Relaxed structures from a DFT study of interstitial Rh in HfO2 (P21/c)

They can include metastable forms and reference structures, such as a clean host or a free molecule. Learned potentials proposed many of the starting structures, and made any amorphous part.

A periodic cell (Hf48O96Rh, charge +2, net moment 1 μB), relaxed in r2SCAN:
145
Lattice="-4.2421 10.3633 -5.2226 4.2421 10.3633 5.2226 11.0983 -5.1817 -5.2226" pbc="T T T"
Hf 7.751 7.56 -8.921
O 6.169 6.444 -7.949
O 6.677 3.942 -7.738
O 6.669 9.113 -7.732
O 8.477 1.736 -7.015
O 3.356 6.932 -6.986
O 8.484 6.918 -7.017
Hf 5.116 2.825 -6.753
Hf -0.022 7.981 -6.731
Hf 5.096 7.995 -6.74
Hf 7.302 0.225 -6.3
Hf 2.196 5.395 -6.295
Hf 7.322 5.402 -6.307
Hf 2.188 10.577 -6.298
Hf 7.311 10.58 -6.316
O 3.929 9.526 -6.051
O 9.026 -0.872 -6.031
O 3.933 4.328 -6.046
O 9.058 4.335 -6.031
O -1.202 9.5 -6.043
O 9.042 9.514 -6.043
O 10.825 -3.85 -5.352
O 10.847 1.333 -5.327
O 5.736 1.351 -5.33
O 0.616 6.512 -5.314
O 5.748 6.519 -5.336
O 10.892 6.519 -5.299
O 0.607 11.693 -5.325
O 5.746 11.713 -5.342
O 10.857 11.691 -5.336
O 6.249 3.853 -5.119
O 1.108 9.026 -5.108
O 6.24 9.034 -5.13
O 8.045 0.863 -4.402
O 2.926 6.02 -4.393
O 8.057 6.045 -4.4
O -2.203 11.21 -4.413
O 2.922 11.217 -4.397
O 8.044 11.232 -4.412
Hf 9.758 -0.226 -4.129
Hf 4.667 4.969 -4.146
Hf 9.77 4.975 -4.124
Hf -0.466 10.144 -4.136
Hf 4.659 10.15 -4.148
Hf 9.757 10.163 -4.136
Hf 4.598 15.322 -4.065
Hf 9.773 15.356 -4.117
Hf 11.95 2.331 -3.717
Hf 6.869 2.38 -3.703
Hf 1.76 7.551 -3.704
Hf 6.877 7.564 -3.712
Hf 11.939 7.629 -3.693
Hf 1.74 12.72 -3.691
Hf 6.878 12.744 -3.695
Hf 11.991 12.738 -3.698
O 3.5 8.614 -3.457
O 8.594 -1.734 -3.418
O 3.504 3.437 -3.435
O 8.619 3.443 -3.426
O -1.629 8.627 -3.426
O 8.604 8.638 -3.432
O -1.622 13.809 -3.429
O 3.466 13.79 -3.41
O 8.605 13.832 -3.447
O 5.299 1.255 -2.718
O 10.412 1.257 -2.723
O 0.186 6.433 -2.712
O 5.309 6.435 -2.736
O 10.383 6.453 -2.667
O 0.178 11.604 -2.706
O 5.315 11.625 -2.739
O 10.415 11.625 -2.724
O 5.287 16.791 -2.681
O 5.788 -1.252 -2.485
O 0.685 3.925 -2.497
O 5.798 3.927 -2.503
O 10.931 3.943 -2.477
O 0.686 9.102 -2.495
O 5.81 9.118 -2.54
O 10.914 9.111 -2.505
O 0.682 14.284 -2.497
O 5.783 14.284 -2.482
O 2.479 1.74 -1.795
O 7.593 1.745 -1.786
O 12.742 1.738 -1.817
O 2.503 6.916 -1.803
O 7.586 6.941 -1.776
O 2.492 12.077 -1.774
O 7.632 12.119 -1.811
O 2.493 17.272 -1.789
O 12.688 6.92 -1.74
Hf 4.248 7.955 -1.574
Hf 4.228 2.802 -1.518
Hf 9.301 2.79 -1.522
Hf -0.853 2.852 -1.504
Hf -0.895 7.985 -1.523
Hf 9.31 8.009 -1.521
Hf -0.893 13.171 -1.523
Hf 4.219 13.165 -1.526
Hf 6.499 10.587 -1.156
Hf 1.327 0.208 -1.097
Hf 1.339 5.409 -1.092
Hf 6.438 5.39 -1.094
Hf 1.324 10.553 -1.104
Hf 1.341 15.746 -1.085
Hf 11.313 5.406 -0.907
O 3.053 4.32 -0.819
O 8.183 4.347 -0.813
O 13.184 4.288 -0.8
O 3.099 9.5 -0.845
O 8.207 9.556 -0.843
O 3.053 14.677 -0.809
O 4.919 11.686 -0.155
O 4.859 6.507 -0.116
O 9.872 6.568 -0.031
O 5.467 8.978 0.032
O 0.25 3.849 0.106
O 5.361 3.831 0.109
O 0.272 9.032 0.131
O 10.48 9.038 0.118
O 0.24 14.218 0.115
O 5.351 14.196 0.121
O 0.206 19.39 0.078
O 10.421 3.86 0.156
O 7.132 5.99 0.844
O 12.24 6.046 0.846
O 2.071 6.055 0.81
O 7.156 11.198 0.814
O 2.155 11.258 0.802
O 2.055 16.395 0.822
Hf 4.026 10.139 0.909
Hf 3.796 4.957 1.079
Hf 8.901 10.155 1.095
Hf 3.786 15.329 1.095
Hf 6.029 7.537 1.523
Hf 6.039 12.755 1.523
Hf 11.091 7.591 1.576
O 2.652 8.625 1.741
O 7.753 8.605 1.777
O 2.598 13.808 1.819
O 4.425 6.435 2.506
O 4.408 11.603 2.479
Rh 2.121 10.364 2.612
O 4.957 9.093 2.668
Hf 3.401 7.917 3.695
